| compound | space group | method | remark | energy relative to the composition-weighted average of Zr2S and Hf2S in their P-3m1 forms [meV atom⁻¹] |
|---|---|---|---|---|
| ordered Hf0.75Zr1.25S | Cm, #8 | optB88-vdW | doubtful: it includes the strain energy of another functional's geometry | 0.768 |